| crystal | space group | case | functional | remark | result |
|---|---|---|---|---|---|
| In$_3$AlAs$_4$ | P$\bar{4}$3m, no. 215 | Ca substitutional on Al, an ordered alloy | r²SCAN+rVV10 | - | number of unpaired electrons in the 0 charge state 1; number of unpaired electrons in the -1 charge state 0.0 |
| gaseous Co(CO)2(NO)(thf)⁺ | - | doublet, cation of: dicarbonyl(nitrosyl)(tetrahydrofuran)cobalt | ωB97X-D3(BJ) | - | minimum Hirshfeld spin population of an individual coordinated CO 0.00; Hirshfeld spin pop. per CO ligand (max) 0.01; Hirshfeld α−β population summed over the NO ligand -0.86; Hirshfeld spin population on the tetrahydrofuran ligand 0.06 |
| ferroelectric t-PbZr$_{0.5}$Ti$_{0.5}$O$_3$(001) (space group P4mm) between O-terminated IrO$_2$(101) electrodes in short circuit | - | 11 cation planes thick, ending in (Zr,Ti)O2, ordered alloy, rutile IrO2 strained to fit the film, abrupt single-domain model | r²SCAN+rVV10 | not checked against measurements | electrode ε$_2$ (lower principal value, matched to film, tensile +) -5.9 %; principal strain ε$_{max}$ of the electrode constrained to the film lattice (negative if compressive) 2.5 % |
| reaction of Si(OH)F$_2$-NHSiH$_3$ (Si3N4 cluster model) with two HF in water to break the Si–N bond | - | 3 further explicit waters, etchant at 1 mol/L, its parts already together, associative path | r²SCAN-D4/SMD//B3LYP-D4 | this method missed its lab check | relative Gibbs energy of the pre-reactive complex (25 °C, separated reactants as zero) 22.2 kJ/mol; first transition-state free energy with respect to infinitely separated reactants (silicon–fluorine bond formation and hydrogen transfer, 25 °C) 34.0 kJ/mol; relative Gibbs energy of intermediate 1 (adduct, 25 °C, separated reactants = 0) 5.4 kJ/mol; ΔG of TS2 vs. separated reactants (H transfer, 25 °C) 1.9 kJ/mol; ΔG(IM2) relative to isolated reactants (adduct, T = 25 °C) -14.9 kJ/mol; G$_{rel}$ of the product complex (25 °C, reference: infinitely separated reactants) -68.2 kJ/mol |
| transition state for gas-phase ligand exchange between SiHBr$_3$ and BH$_3$ to give SiH$_2$Br$_2$ and BH$_2$Br | - | singlet path | ωB97X-D3(BJ) | - | r(Si–Br) for the bond being broken 2.42 angstrom; Mayer bond order of the breaking Si–Br bond 0.72; r(B–H) for the bond being broken 1.24 angstrom; Mayer bond order of the breaking B–H bond 0.63; r_Si–H (forming bond) 1.85 angstrom; Mayer bond order (MBO) of the Si–H bond being formed 0.31 |
| amorphous gallium zinc oxide with an atomic Ga:Zn ratio of 5:1 | - | O atom (bonded to 3 Ga and 1 Zn; 3.50 Å from the defect) at interstitial H (charge +1; as a hydroxyl; nearest metals Ga at 2.4 Å, Ga at 2.4 Å, Ga at 2.6 Å, Zn at 2.7 Å and Zn at 3.1 Å) | HSE06 on r²SCAN geometries | such values missed their lab check; a learned potential made the glass | C_Q (e²qQ/h) of ¹⁷O 4.11 MHz |
| α-quartz GeO$_2$ | - | defect pair of an Y substitutional on Ge and a P substitutional on Ge, charge +1, spin 1/2, about C1 symmetry, nucleus: Ge with 4 O at 1.73 to 1.81 Å, 1.81 Å from the atom with the most spin | r²SCAN on HSE06 geometries | a lower, rearranged state exists | ⁷³Ge quadrupolar coupling constant -18.2 MHz; Voronoi atomic spin population ρ -0.010 electrons |
| gaseous SiCl3(OMe) | - | name: trichloro(methoxy)silane | binary-encounter-Bethe (BEB) theory on G0W0 levels//ωB97X-D3(BJ) | this method missed its lab check | maximum total ionisation cross section by electron impact 16.8 Å² |